Calculated properties

At the DFT-r2SCAN level, Cs4Te3Se3 in P1 shows a heat of formation of -1.0 eV atom⁻¹.
According to DFT-r2SCAN, CdZnHfMg in Pmmm has a near-Fermi-level density of states (DOS, window half-width ≈ 0.4 eV) of 0.380 states/eV per atom and an energy relative to the composition-weighted average of MgHfZn2 and MgHfCd2 in their P4/mmm forms of 28.48 meV/atom.
At the DFT-r2SCAN level, neutral P_In (site 2 of 2) in Al2In2PAs3 in P3m1 (32-atom supercell, elemental reference states) shows a defect formation enthalpy ΔH_f of 2.2 eV.
According to DFT-PBEsol, a (100)-oriented MnTiSb surface in P4/nmm (10.2 Å thick layer) (remark: doubtful) has a near-Fermi-level density of states (DOS, window half-width ≈ 0.2 eV) of 0.725 states/eV per atom, a spin polarisation near the Fermi level of -18.85 % and a largest atomic spin magnetic moment of 1.557 μ_B.